First-principles data

At the rev-vdW-DF2 level, perovskite TaKO3 (remark: the highest polar mode's) shows an ωTO(Γ) of 526 cm-1.
According to DFT-PBE, zircon-type ScPO4 (I41/amd) (remark: the highest polar mode's) has an ωTO(Γ) of 1025 cm-1.
As measured, SiC (F-43m) has a zone-centre TO phonon of 796 cm⁻¹ (cubic). According to r2SCANh, 3C-SiC has an ωTO(Γ) of 808 cm-1.
Experiment gives ZnS (F-43m) a zone-centre TO phonon of 271 cm⁻¹ (cubic, 298 K, Raman scattering). At the r2SCAN+D4 level, cubic ZnS shows an ωTO(Γ) of 279 cm-1.
At the revPBE+D3 level, Mo2Bi2O9 (No. 14) (remark: D3 may have made this false; the highest polar mode's) shows an ωTO(Γ) of 900 cm-1.
According to revPBE, Cu3N (No. 221) (remark: the highest polar mode's) has an ωTO(Γ) of 604 cm-1.
According to r2SCAN+D3, rutile SnO2 (No. 136) (remark: the highest polar mode's) has an ωTO(Γ) of 607 cm-1.
At the PBE+D3 level, tetragonal BiOI (remark: the highest polar mode's) shows an ωTO(Γ) of 428 cm-1.
At the HSEsol level, 1T-PtS2 (remark: the highest polar mode's) shows an ωTO(Γ) of 351 cm-1.
Experimentally, CdO (Fm-3m) has a zone-centre TO phonon of 32.5 meV. According to DFT-r2SCAN, CdO (Fm-3m) (remark: from a repeat of the vibrations alone) has an ωTO(Γ) of 263 cm-1.
According to DFT-r2SCAN, Cr2HgS4 (No. 227) (remark: the highest polar mode's) has an ωTO(Γ) of 358 cm-1.
According to DFT (LDA), rutile MgF2 (No. 136) (remark: the highest polar mode's) has an ωTO(Γ) of 478 cm-1.
Measurements on CdTe (F-43m) find a zone-centre TO phonon of 141.1 cm⁻¹. At the LAK level, CdTe shows an ωTO(Γ) of 130 cm-1.
Experimentally, SrO (Fm-3m) has a zone-centre TO phonon of 227 cm⁻¹. At the BEEF-vdW level, rock-salt SrO shows an ωTO(Γ) of 194 cm-1.
According to HSE06+D3, wittichenite Cu3BiS3 (remark: the highest polar mode's) has an ωTO(Γ) of 364 cm-1.
According to DFT-PBEsol, RbClO3 (R3m) (remark: the highest polar mode's) has an ωTO(Γ) of 927 cm-1.